Computed values

compound, system, theory, remark, ⁶⁷Zn NQCC (C_Q) [MHz]
"InGaZnO₄ (amorphous, low density, 4.75 g/cm³)", "Zn atom (bonded to 4 O; 3.86 Å from the defect) at an O vacancy (charge 0; the missing O was bonded to 1 In and 1 Ga; nearest metals In at 1.6 Å, Ga at 1.6 Å, In at 3.2 Å, Zn at 3.6 Å and Ga at 3.8 Å)", LAK on r²SCAN geometries, such values missed their lab check; a learned potential made the glass, 23.0